First-principles data

With revTPSS, we obtain for Ta6NbC7 (R-3m) an average DOS within approximately ±0.4 eV of the Fermi level of 0.315 states/eV per atom.